Computed values

Formula & Symmetry & Method & Result \\
\hline
NbMoGaC & P6$_{3}$mc & r2SCAN meta-GGA & electrons per atom (filled shells, Nb 4d) 4.1; band centre from the Fermi level (filled shells, Nb 4d) -3.48 eV; electrons per atom (filled shells, Mo 4d) 5.1; band centre from the Fermi level (filled shells, Mo 4d) -3.50 eV; electrons per atom (filled shells, Ga 4s) 1.1; band centre from the Fermi level (filled shells, Ga 4s) -6.76 eV \\
Ba$_{2}$Ag$_{3}$Al$_{4}$Ge & P$\bar{4}$m2 & r2SCAN meta-GGA & electrons per atom (filled shells, Ba 5p) 6.0; band centre from the Fermi level (filled shells, Ba 5p) -13.42 eV; electrons per atom (filled shells, Ag 4d) 9.8; band centre from the Fermi level (filled shells, Ag 4d) -5.32 eV; electrons per atom (filled shells, Al 3p) 2.5; band centre from the Fermi level (filled shells, Al 3p) -2.45 eV \\
LiYb(CN$_{2}$)$_{2}$ & Pbcn & r2SCAN meta-GGA & electrons per atom (filled shells, N 2p) 4.0; band centre from the valence band top (filled shells, N 2p) -3.52 eV \\
Ba$_{4}$MgGa$_{3}$ & Pmm2 & r2SCAN meta-GGA & electrons per atom (filled shells, Ba 5p) 6.0; band centre from the Fermi level (filled shells, Ba 5p) -14.27 eV; electrons per atom (filled shells, Ga 4s) 1.5; band centre from the Fermi level (filled shells, Ga 4s) -5.84 eV; electrons per atom (filled shells, Ga 4p) 3.1; band centre from the Fermi level (filled shells, Ga 4p) -1.34 eV \\